{"compound": "an isolated pair of neutral H and La atoms", "system": "lowest electronic state found, the interaction energy over the bare nuclei's repulsion", "method": "scalar-relativistic r2SCAN", "remark": "not checked against measurements", "V(r)/[Z₁Z₂e²/(4πε₀r)] at a separation of 0.25 Å": 0.227, "V(r)/[Z₁Z₂e²/(4πε₀r)] at a separation of 0.3 Å": 0.183, "V(r)/[Z₁Z₂e²/(4πε₀r)] at a separation of 0.35 Å": 0.149, "V(r)/[Z₁Z₂e²/(4πε₀r)] at a separation of 0.4 Å": 0.123}
{"compound": "oxygen vacancy near the Al2O3/GaN(0001) interface", "system": "0.8 Å into the amorphous Al2O3 from interface 1, the Ga face, (0001), of GaN against Al2O3, total charge 0, reaction: the O vacancy + H2 → 2 H on its cations", "method": "r2SCAN", "remark": "one path at one site in one model; only H's modes are counted; not checked against measurements", "ZPE correction to E_a,fwd with ordinary hydrogen (protium) [eV]": -0.099, "zero-point energy contribution to the forward reaction barrier for deuterium [eV]": -0.070, "ZPVE correction to the reverse reaction barrier with H [eV]": -0.098, "ΔZPE of the reverse barrier with deuterium [eV]": -0.069, "ΔE_ZPE (reaction, H) [eV]": 0.000, "zero-point energy correction to the reaction energy, with deuterium [eV]": 0.000}